* Sr3Pd8Zn [R3m]: DFT (r2SCAN) electron occupation of the 4d subshell per palladium atom 9.5, centre of gravity of the occupied Pd 4d states with respect to the Fermi energy -2.48 eV, electron occupation of the 3d subshell per zinc atom 10, centre of gravity of the occupied Zn 3d states with respect to the Fermi energy -7.05 eV